DFT results

PBEsol + Boltzmann transport with a constant mean free path run on Al1 Au1 Sc1 (space group P-62c, no. 190), relaxed using the r2SCAN functional (remark: the same calculation in r2SCAN missed its lab check; so anisotropic that a polycrystal's value can lie far from the mean) finished: ordinary Hall coefficient R_0 at 295 K in a weak field parallel to a (negative for electron-like carriers) = 3.78 ×10⁻¹⁰ m³/C, low-field ordinary Hall coeff. (295 K, B ∥ c, n-type negative) = 26.9 ×10⁻¹⁰ m³/C, direction-averaged ordinary low-field Hall coefficient R_H at 295 K (negative for electrons) = 11.5 ×10⁻¹⁰ m³/C
r2SCAN with semicore states run on a-InGaZnO4, Ga atom (bonded to 5 O at 1.89 to 2.07 Å), pristine structure from quench run 1 (remark: such values missed their lab check; a learned potential made the glass) finished: nuclear quadrupole coupling constant C_Q of ⁷¹Ga = -22.8 MHz
ωB97M-V//r2SCAN+rVV10 run on amorphous HfO2 with 6.7 F/nm², etch step *HfF5 + HCl(g) → *HfF5-Cl + H (on 1 O) (HCl splitting its H-Cl bond), at a site where one Hf atom starts bonded to F at 1.89, F at 2.06, F at 2.09, F at 2.15, F at 2.16, O at 1.96 Å, 1.19 nm² cell (remark: not checked against measurements; one patch of a glass that a learned potential made; one site of one small amorphous model; the surface is metastable, as it has a lower form) finished: reactant adsorption energy before reaction (negative means binding) = -0.35 eV, ΔE_rxn (separated reactants → product) = -0.37 eV
rev-vdW-DF2 on r2SCAN+rVV10 geometries run on hydrogenated amorphous silicon carbonitride (SiCN:H) with 21% H (modelled as Si46N32C26H28), one Cl2 molecule, at one cell's lowest site, centred 1.57 Å from the nearest atom of the undisturbed glass, closest contact Cl to N 2.03 Å (remark: not checked against measurements; the glass is a bond-switching model; for the intact gas, which may also react with the glass; the gas is partly an ion, which semilocal DFT favours) finished: energy of solution from the gas phase (negative if energetically favourable) = 1.47 eV
LC-ωPBE-D3(BJ)/SMD//B3LYP-D4 run on aqueous cleavage of the Sn-O bond of Sn(CH3)(OH)2-OSn(OH)2CH3 (a cluster model of a tin-oxo resist) by acid hydrolysis with H3O⁺, reactants plus 3 explicit H2O, etchant conc. 1 M, hydrolysis route (remark: this method missed its lab check; no saddle was found, so a constrained structure stands in for it; includes the metal's uptake of water; the metal may hold too few waters; forms with a further bridge, which can be much lower, were left out) finished: Gibbs free energy of activation for Sn–O bond cleavage at 25 °C relative to the separated reactants = -11.5 kJ mol⁻¹
PBEsol + Landauer transport run on interstitially H-doped Σ5 (210)[001] symmetric tilt GB in CsCl-type NiAl, 5.45 solutes per nm² of boundary (remark: the same calculation in r2SCAN missed its lab check on pure metals' clean boundaries; may not be converged) finished: solute-induced increase in specific grain boundary resistance = 0.117 fΩ m², resistance-area product = 0.900 fΩ m², mean electron reflectivity = 47.9 %, Landauer G/A = 0.5323 ×10¹⁵ S/m²
transition-state theory on r2SCAN+rVV10 run on OH-terminated amorphous SiO2 (4.1 OH nm⁻²), reaction [C7H17NO2Si]H* + MoCl5 → [C7H17NO2Si]MoCl4* + HCl at a full inhibitor layer of (3-aminopropyl)triethoxysilane (bound by APTES + H* → SiC7H18NO2* + C2H6O; 1.4 per nm²), 1.45 nm² supercell, gas pressure 10 Pa (remark: not checked against measurements; an unconfirmed saddle; one patch of a glass that a learned potential made; the separated products may be too high; the slab has a lower form; with estimated vibrations) finished: log10 of the net rate per site in s⁻¹ at 250 °C, ignoring competing reactions = 2.2, log10 of the net rate per site in s⁻¹ at 400 °C, ignoring competing reactions = 1.7, log10 of the net rate per site in s⁻¹ at 550 °C, ignoring competing reactions = 1.5
transition-state theory on rev-vdW-DF2//r2SCAN+rVV10 run on H-terminated Si0.75Ge0.25(001)-(2×1) apart from the reaction site, pseudomorphically strained to Si (−1.0%), reaction Ge2H6(g) → GeH3* + GeH3* (dissociative adsorption; GeH3 goes to the Ge atom and GeH3 to the Si atom) at the two atoms of one dimer (bare Si and bare Ge), lateral cell area of 2.36 nm² (remark: r2SCAN+rVV10 missed its lab check on barriers; one random arrangement of the alloy) finished: log10 of the number of barrier crossings per second per free site from the gas at 1 Torr, 400 °C = -0.3, log10 of the number of barrier crossings per second per free site from the gas at 1 Torr, 600 °C = 0.2, log10 of the number of barrier crossings per second per free site from the gas at 1 Torr, 800 °C = 0.6, log10 of the number of barrier crossings per second per free site from the gas at 1 Torr, 1000 °C = 0.9, log10 of the rate coefficient in s⁻¹ for crossing the barrier out of the adsorbed state at 400 °C = 7.1, log10 of the rate coefficient in s⁻¹ for crossing the barrier out of the adsorbed state at 600 °C = 8.4
LC-ωPBE-D3(BJ)/SMD//B3LYP-D4 run on aqueous-phase reaction in which H2O2 oxidizes the Ge-H bond of a GeH(SiH3)2-H cluster used to model SiGe, +3 explicit H2O, 1 M etchant, 1-step oxidation (remark: this method missed its lab check; B3LYP-D4 and ωB97M-V disagree, so the saddle may be misplaced; ωB97M-V's barriers for Ge and SiGe are far above those from measured etch rates) finished: ΔG‡(25 °C, largest rise from reactants or any earlier minimum) = 185.9 kJ mol⁻¹, per-bond log10 TST rate (rate in s⁻¹) for 1 M etchant at T = 25 °C = -19.8
PBEsol ΔSCF on r2SCAN+rVV10 geometries run on gaseous difluoromethane (CH2F2), F atom (bonded to C; one of 2 alike), isolated-molecule calculation finished: F 1s core-electron binding energy (CEBE) relative to vacuum after calibration to a single measured line = 693.76 eV, E_B(F 1s) − E_B(F 1s, F bonded to H in HF gas) = -0.55 eV
a collision-limit estimate on ωB97M(2)//PBE0-D3(BJ) run on gas-phase reaction TaF4(hmds) → TaF4 + hmds, hmds: bis(trimethylsilyl)amido (remark: not checked against measurements) finished: log10(k∞,max/s⁻¹) at 200 °C = -28.4, log10(k∞,max/s⁻¹) at 300 °C = -19.7, log10(k∞,max/s⁻¹) at 400 °C = -13.6
r²SCAN run on Lu1 Rh1 Sn1 (space group P-62m, no. 189), relaxed using the r2SCAN functional finished: ρλ along the a axis at constant λ = 21.9 ×10⁻¹⁶ Ω m², (ρ₀λ)_c, constant mean free path = 13.2 ×10⁻¹⁶ Ω m², ρλ (constant λ, from direction-averaged σ) = 18.0 ×10⁻¹⁶ Ω m²
RPBE + transition-state theory with a kT/h prefactor run on Ge•(Si₂Ge) dangling bond near the relaxed Si0.5Ge0.5(001)/SiO2 boundary, 0.9 Å into the Si0.5Ge0.5 from interface 1, total charge 0, reaction: Ge• + H2O → Ge-OH + H (remark: one path at one site in one model; the released atom ends up bonded, not free; the products have a lower arrangement; not checked against measurements) finished: common logarithm of the zero-point-corrected back-reaction rate in s⁻¹ at 125 °C = 9.4, common logarithm of the zero-point-corrected back-reaction rate in s⁻¹ at 400 °C = 11.1
RPBE ΔSCF on r2SCAN+rVV10 geometries run on Cu(111) (clean surface), C atom (bonded to H and 2 O) of intact adsorbed HCOOH, adsorbed at an areal density of 1.14/nm² (remark: not checked against measurements) finished: ΔBE(C 1s) vs. C bonded to H and 2 O in HCOOH(g) (adsorbate-free surface work function added) = -3.38 eV
r²SCAN run on amorphous indium gallium oxide with an atomic In:Ga ratio of 1:2, O atom (bonded to 1 In and 2 Ga; 3.94 Å from the defect) at an O vacancy holding one H (charge +1; as H on metal; the missing O was bonded to 4 Ga; nearest metals Ga at 1.8 Å, Ga at 2.0 Å, Ga at 2.2 Å, Ga at 2.2 Å and Ga at 3.3 Å) (remark: such values missed their lab check; a learned potential made the glass) finished: ¹⁷O C_Q = 5.12 MHz, EFG asymmetry parameter η = 0.40
ωB97M-V//ωB97X-D3(BJ) run on gaseous V(O)Me3, name: trimethyloxovanadium finished: C 2p AO contribution to the ionized MO (vertical ionization) = 60 %, V 3d AO contribution to the ionized MO (vertical ionization) = 28 %, rms radius of the orbital vacated by ionization without geometry relaxation = 1.5 Å
ωB97X-D3(BJ) run on gaseous ZrCl2(OiPr)⁻, singlet, anion of: dichloro(isopropoxo)zirconium finished: centre-to-ligand Zr–Cl distance = 2.413 Å, Zr–O distance = 1.926 Å, θ_Cl-Zr-Cl = 127 degrees, smallest Cl–Zr–O bond angle = 116 degrees, largest chlorine–zirconium–oxygen bond angle = 117 degrees
r2SCAN+rVV10 run on polar orthorhombic (Pca21) ZrO2 with Y on 6.25% of the cation sites and compensating vacancies on 1.56% of the O sites, (111) film at +1% biaxial strain, one quasi-random Zr30Y2O63 cell, single domain, axis 1 the long one and 3 along the polarization as counted from fluorite (remark: not checked against measurements) finished: piezoelectric modulus e33 = -1.33 C m⁻², piezoelectric modulus e31 = -1.54 C m⁻², piezoelectric modulus e32 = -1.81 C m⁻², piezoelectric modulus e15 = -0.22 C m⁻², piezoelectric modulus e24 = 0.73 C m⁻²
HSE run on diamond cubic Si (space group Fd-3m), Al on Si's site next to interstitial Ni, charge 0, spin 1/2, about Cs symmetry, nucleus: Ni with 5 Si at 2.31 to 2.38 Å and 1 Al at 2.36 Å, part of the defect and with the most spin (remark: transition-metal guests' couplings missed their lab check; much of the isotropic part may be the PAW potential's error; the orbital term is left out, and may be large) finished: principal component of A(⁶¹Ni) with the smallest absolute value = 10.7 MHz, principal component of A(⁶¹Ni) with the second-largest absolute value = 12.9 MHz, ⁶¹Ni A-tensor principal value of greatest magnitude = 153 MHz, core-polarization component of the isotropic ⁶¹Ni HFCC = 47.3 MHz
GGA-PBEsol run on monoclinic (P21/c) Hf0.5Zr0.5O2 with Ti on 12.5% of the cation sites, clamped to the polar phase's (001) plane at 0% biaxial strain, in its own lowest orientation, one quasi-random Hf14Zr14Ti4O64 cell (remark: not checked against measurements) finished: shortest edge length of the pseudo-cubic unit cell = 4.992 Å, middle pseudocubic lattice parameter = 5.225 Å, length of the longest pseudocubic cell edge = 5.235 Å
HSE run on zinc-blende GaP (space group F-43m), vacancy of Ga, in its lowest form at each charge (remark: not checked against measurements) finished: charge-state -1 relaxation volume, Fermi level pinned to the valence band edge = -8.2 Å^3, charge-state -1 relaxation volume, Fermi level pinned to the conduction band edge = -5.0 Å^3, min. slope of formation energy vs. (001) biaxial tensile strain across orientational variants of the defect, q = -1, E_F = VBM = 20 meV/%, largest (most positive) strain derivative of the formation energy among defect orientations, (001) biaxial tension, charge state -1, Fermi level at the valence band maximum = 67 meV/%, rate of change of the formation energy with uniaxial-stress tensile strain along [110], q = -1, Fermi energy at the valence band edge, lowest value over orientations = -16 meV/%, maximum strain derivative of the defect formation energy over orientations, uniaxial tension along [110], charge state -1, Fermi level at the VBM = 35 meV/%
harmonic transition-state theory on r2SCAN+rVV10//rev-vdW-DF2 run on elementary step CH3O* + * → HCHO* + H* on Al3Ta(110) with Al termination (remark: the same calculation in rev-vdW-DF2 missed its lab check on barriers) finished: decadic logarithm of the forward rate coefficient in s⁻¹ at 200 °C = -7.2, decadic logarithm of the forward rate coefficient in s⁻¹ at 300 °C = -3.9, decadic logarithm of the forward rate coefficient in s⁻¹ at 400 °C = -1.5, log10 of the reverse reaction rate per site in s⁻¹ at unit coverages and 300 °C = 7.4
DD-PBE0 run on interstitial H in amorphous Ga-Zn oxide (Ga:Zn = 1:5), 150-atom sample no. 1 (remark: a learned potential made the glass; not checked against measurements) finished: (+1/-1) transition level below the conduction band minimum (most stable site for each charge state, hydride only for charge -1) = -0.01 eV, depth of the thermodynamic transition level ε(+1/-1) below the CBM, using the most stable site for each charge = 0.08 eV
LC-ωPBE-D3(BJ)/SMD//B3LYP-D4 run on the aqueous cleavage of the Si-C bond of Si(OH)3-CH2SiH3 (a cluster model of SiC or SiCO) by two HF, 3 further explicit waters, etchant at 1 mol/L, its parts already together, associative path (remark: this method missed its lab check) finished: ΔG‡(25 °C, largest rise from reactants or any earlier minimum) = 168.6 kJ mol⁻¹, log10 of the Eyring rate constant per bond (s⁻¹) at 25 °C and 1 M preassociated etchant = -16.7